DFT results

According to scalar-relativistic ωB97M-V, a two-atom system of uncharged Rh and Pt in free space (lowest-energy electronic solution found, classical scattering integral over the repulsive part of the pair potential, energy as ECM) (remark: not checked against measurements) has a momentum-transfer cross section (at 100 eV) of 5.08 Å², a momentum-transfer cross section (at 300 eV) of 3.40 Å², a momentum-transfer cross section (at 1000 eV) of 2.03 Å² and a momentum-transfer cross section (at 3000 eV) of 1.15 Å².

At the rev-vdW-DF2 level, Ti in place of one Pd atom 3.9 Å below the Pd(100) surface shows a height of Ti above the clean surface's top atoms of -3.87 Å, a displacement of Ti from the lattice site of 0.01 Å, a distance from Ti to the nearest Pd of 2.71 Å, a Bader charge of Ti of 1.47 e and a largest displacement of a host atom of 0.05 Å.

At the scalar-relativistic MP2 level, a two-atom system of uncharged Xe and Hf in free space (energies in the center-of-mass system, collision at zero impact parameter, lowest state found) (remark: not checked against measurements) shows a distance of closest approach (at 300 eV) of 1.007 Å.

According to DD-r2SCAN, a chromium-on-gallium substitution (CrGa) in GaN (gallium mononitride) (lowest-energy configuration for each charge state) (remark: not checked against measurements) has a relaxation volume (charge +1, Fermi level at the valence band top) of -0.5 Å³, a relaxation volume (charge +1, Fermi level at the conduction band bottom) of 5.5 Å³, a slope of the formation energy with tensile biaxial strain in the (001) plane (charge +1, Fermi level at the valence band top) of -27 meV/% and a slope of the formation energy with tensile strain under uniaxial stress along [100] (charge +1, Fermi level at the valence band top) of -9 meV/%.

According to r2SCAN-D4//ωB97X-D3(BJ), the gas-phase dissociative electron attachment e⁻ + MoO(OMe)2 → MoO(OMe) + OCH3⁻ (remark: not checked against measurements; a ground state's spin is unsure) has a thermochemical threshold energy at 0 K of 2.22 eV.

According to PBEsol ΔSCF on r2SCAN+rVV10 geometries, a C atom (bonded to 3 H and C; one of 2 alike) of intact adsorbed AlMe2(OiPr) on (2×1)-reconstructed Si(100) surface with one Si–OH and one Si–H per dimer, all Si–OH on the same side of the row (surface concentration Γ = 0.85 nm⁻²) (remark: its lab check passed, but had no case like this) has a core-level C 1s binding energy (from the vacuum level of the adsorbate-free surface, calibrated to one measured line) of 288.98 eV.

According to TASK, an O vacancy near the interface of amorphous Al2O3 on amorphous InGa3Zn2O8 (0.4 Å into the amorphous Al2O3 from interface 2) (remark: one site in one model; shallow levels aren't counted; includes a wider rearrangement of the stack; a lower structure may be missing) has a stable charge across the gap of amorphous InGa3Zn2O8 of 2 e.

At the r2SCAN+rVV10//rev-vdW-DF2 level, Al(CH3)2ClF(ads) → Al(CH3)2Cl(ads) + F(ads) on Al-terminated Al3Ti(110) (remark: this method puts whole depositions too far uphill; an adsorbate has partly split) shows a reaction energy (each species adsorbed separately) of 0.62 eV.

At the r2SCAN+rVV10//rev-vdW-DF2 level, the reaction RuCp2(g) + SiCl4(g) + 7 H2(g) → RuSi(s) + 5 C2H4(g) + 4 HCl(g) (remark: this method missed its lab check, putting depositions too far uphill) shows an electronic reaction energy of 1.54 eV, a reaction free energy with each gas at 1 bar (200 °C) of 1.15 eV, a reaction free energy with each gas at 1 bar (300 °C) of 0.93 eV and a reaction free energy with each gas at 1 bar (400 °C) of 0.72 eV.

According to LAK + defect scattering theory, Al on Ta's site in Ta (Im-3m) has a residual resistivity in the dilute limit of 6.31 μΩ cm per at.%.

At the binary-encounter-Bethe (BEB) theory on Hartree-Fock orbitals with an ωB97M-V threshold level, gaseous C2H3F (name: fluoroethylene) (remark: not checked against measurements) shows a total electron-impact ionization cross section at 100 eV of 5.33 Å², a total electron-impact ionization cross section at 200 eV of 4.51 Å², a total electron-impact ionization cross section at 500 eV of 2.79 Å² and a total electron-impact ionization cross section at 1000 eV of 1.73 Å².

At the r2SCAN+rVV10 on rev-vdW-DF2 geometries level, an ordered monolayer of the aminosilane C15H35NSi (O-H* + R-SiMe2(NMe2) → O-SiMe2R* + HNMe2, R = undecyl) on OH-covered (0001) face of α-Al2O3 bearing 15.3 bridging OH groups per square nanometre (coverage 2.04 molecules nm⁻², 2 per surface cell) (remark: not checked against measurements) shows a reaction energy per molecule (from the uncoated surface and the gas, negative if favourable) of -1.03 eV.